At the hybrid DFT (HSE06) level, a substitutional C impurity at the N site adjacent to a substitutional C impurity at the N site in wurtzite aluminum nitride (charge -1, spin 1/2, about Cs symmetry, nucleus: Al with 2 N at 1.89 Å and 2 C at 1.94 to 1.97 Å, 1.97 Å from the atom with the most spin) shows a ²⁷Al nuclear quadrupole coupling constant (NQCC) of -4.29 MHz, a η of 0.88, a N↑ − N↓ in the atom's Voronoi cell of 0.037 electrons, a local s-channel spin population (PAW-sphere projection) of -0.006 electrons, a p-orbital spin population in the atom's PAW sphere of 0.029 electrons and an atomic d spin population ρd (PAW sphere) of 0.017 electrons.
According to PBEsol ΔSCF on r2SCAN+rVV10 geometries, an N atom (bonded to 2 C and Sn, and to Si of the surface) of intact adsorbed Sn(NMe2)4 on F-covered α-cristobalite SiO2(101) (F coverage = 4.9 nm⁻²) (surface coverage 0.61 nm⁻²) (remark: not checked against measurements) has a ΔBE(N 1s) relative to N bound to 2 C and Sn in TDMASn vapor of 1.92 eV.
At the HSE06-D3(BJ)//r2SCAN+rVV10 level, the etch step (*Ge)2(*GeH)Ge(OH) + HCl(g) → (*Ge)(*GeH)GeCl(OH) + *GeH (HCl breaking the Ge-Ge back bond) on Ge(100)-(2×1), with one OH and one H on each dimer, and every OH on the same side of the row (at the Ge that starts bonded to O at 1.80, Ge at 2.44, Ge at 2.45 and Ge at 2.52 Å, whose 2.45 Å bond breaks, 1.28 nm² cell) (remark: its k-points omit Γ, so the gap may be too wide) shows a computed band gap of the thin slab before the reaction step, including surface states of 1.77 eV, an energy of the highest occupied state of the initial slab, referenced to vacuum of -5.32 eV, an E_LUMO − E_vac of the slab before reaction of -3.55 eV and a computed electronic band gap of the product-adsorbed thin slab, with surface states included of 1.77 eV.
According to hybrid DFT (HSE06), a substitutional Mg impurity at the Si site adjacent to the O interstitial in 4H-silicon carbide (4H polytype, charge -1, spin 1/2, on the quasi-cubic site of Si, about Cs symmetry, nucleus: C with 3 Si at 1.82 to 1.84 Å and 1 Mg at 2.07 Å, 3.17 Å from the atom with the most spin) has a ¹³C isotropic hyperfine parameter a_iso of 27.0 MHz, a dipolar ¹³C hyperfine coupling constant T (A∥ = a_iso + 2T) of 5.78 MHz, a N↑ − N↓ in the atom's Voronoi cell of 0.057 electrons, a local s-channel spin population (PAW-sphere projection) of 0.005 electrons and a p-orbital spin population in the atom's PAW sphere of 0.031 electrons.
At the RPBE on rescaled r2SCAN geometries level, a single F atom inserted into amorphous Ti47N33O20 (single structural model, most stable position, neighboring titanium atoms at 2.07, 2.15 and 2.17 Å, no zero-point correction) (remark: not checked against measurements; the glass itself settled at a site, which makes this unsure; a most stable site has a host atom moved to another place, and a lower one may have been missed; a learned potential made the glass) shows a ΔE_sol per atom from F2(g) at the lowest-energy site of -4.35 eV.
At the DFT (r2SCAN) level, C on O's site in monoclinic ZrO2 (space group P21/c) (on the O site with 3 Zr neighbours at a mean 2.09 Å, net spin 1 μB at charge +1 and 0 μB at charge 0, in a metastable form at charge 0) (remark: one charge is never the lowest (negative U)) shows a mass-weighted atomic displacement between the relaxed +1 and 0 charge states of 1.87 amu^½ Å and a maximum atomic displacement between charge states +1 and 0 of 0.11 angstrom.
According to harmonic transition-state theory on r2SCAN+rVV10//rev-vdW-DF2, the decomposition of adsorbed Si2H6 to adsorbed SiH3SiH2 and adsorbed H on silicon-terminated tetragonal WSi2(112) with 14.5 extra silicon atoms preadsorbed per square nanometer (cell cross-section 1.24 nm^2) (remark: the same calculation in rev-vdW-DF2 missed its lab check on clean surfaces' barriers; the surface itself rearranges; the layer rearranges into a lower form than its reference; the search may have missed a lower arrangement of the layer) has a log10 of the fraction of gas-phase collisions with the surface that lead to reaction at 300 °C of -0.8.
At the DFT (r2SCAN) level, a substitutional O impurity at the N site adjacent to the H interstitial in wurtzite gallium nitride (space group P6_3mc) (total magnetic moment 1 μB for q = +1 and 0 μB for q = 0, metastable configuration at q = 0) (remark: one charge is never the lowest (negative U); the pair isn't bound at some charges; one charge would lose its carrier to a band; from an extrapolated curve; such barriers missed their lab check, and real ones can be far lower) shows a Marcus barrier for electron capture in charge state +1 of 0.20 eV and a non-radiative hole-capture barrier by Marcus theory, starting from charge state 0 of 1.16 eV.
According to harmonic transition-state theory on RPBE//rev-vdW-DF2, the reaction Rh(hfac)(CO)2* → Rh(CO)2* + hfac* on Rh(111) precovered with 23.5 B per nm² (1.57 nm² cell, hfac: hexafluoroacetylacetonate) (remark: the layer has a lower arrangement that the search missed; the saddle has no imaginary mode on a rigid slab; the surface itself rearranges; the search may have missed a lower arrangement of the layer; DFT didn't follow the whole path; an earlier saddle may be higher; may be too fast, as any rise to the separated fragments isn't counted) has a log10 of the fraction of gas-phase collisions with the surface that lead to reaction at 300 °C of -5.3.
At the RPBE on r2SCAN+rVV10 geometries level, a shorted capacitor of polar (Pca21) ZrO2 (001) between W(110) electrodes (8 cation planes thick, bcc W strained to fit the film, abrupt single-domain model, polarization counted from cubic fluorite, with 1 O added for each outermost cation at its top interface, polarized toward the top interface) (remark: not checked against measurements) shows an Ez in the film (+z along the out-of-plane polarization) of -1.1 MV/cm.
According to rev-vdW-DF2, Al(EtCp)I adsorbed on Al-terminated Ni2Al3(10-11) (remark: some starts fell apart, so it may be short-lived) has a Bader charge on the adsorbate (net) of -1.77 e, a ΔWF on adsorption, 1.21 nm² per adsorbate of 0.13 eV and a largest harmonic frequency of the adsorbed species of 3082 1/cm.
At the ωB97M-V//ωB97X-D3(BJ) level, the gas-phase ion-pair formation e⁻ + ScH(tBu)2 → ScH(tBu)⁺ + tBu⁻ + e⁻ (remark: not checked against measurements) shows a thermodynamic threshold (T = 0 K) of 8.30 eV.
According to transition-state theory on rev-vdW-DF2//r2SCAN+rVV10, the etch step (*N)2(*NH)Si(OH) + H2O(g) + H2O(g) → (*N)(*NH)Si(OH)2 + *NH + H2O(g) (H2O breaking the Si-N back bond (to *N), with a second H2O as the proton's relay) on β-Si3N4(0001) with 6.0 NH2 and 6.0 NH per nm² (1.50 nm² cell) (remark: r2SCAN+rVV10 missed its lab check on barriers; a lower path may exist) has a log₁₀ of the surface reaction rate constant k (s⁻¹) from the adsorbed state at 25 °C of -22.5, a log₁₀ of the surface reaction rate constant k (s⁻¹) from the adsorbed state at 250 °C of -7.9 and a log₁₀ of the surface reaction rate constant k (s⁻¹) from the adsorbed state at 600 °C of -0.1.
At the RPBE on rescaled rev-vdW-DF2 geometries level, Ag in place of one Mo atom 4.6 Å below the Si-terminated hexagonal MoSi2(10-11) surface (remark: the same calculation in rev-vdW-DF2 missed its lab check on pure metals) shows an energy to replace one molybdenum atom with silver using the elemental solids as reservoirs of 3.45 eV.
According to r2SCAN on HSE06 geometries, C on Al's site next to La on Al's site in α-Al2O3 (space group R-3c) (charge +2, spin 1/2, about C1 symmetry, nucleus: C with 3 O at 1.28 to 1.30 Å, part of the defect, 2.64 Å from the atom with the most spin) has a N↑ − N↓ in the atom's Voronoi cell of -0.001 electrons.
At the BEEF-vdW on rev-vdW-DF2 geometries level, an ordered monolayer of the phosphonic acid C12H11O3P (R-PO(OH)2 → RPO3H* + ½ H2, R = biphenyl-4-yl) on pristine (111) facet of Al (molecular coverage 4.15 nm⁻², 2 per periodic cell) (remark: not checked against measurements) shows a work function of the unfunctionalized surface of 4.28 eV.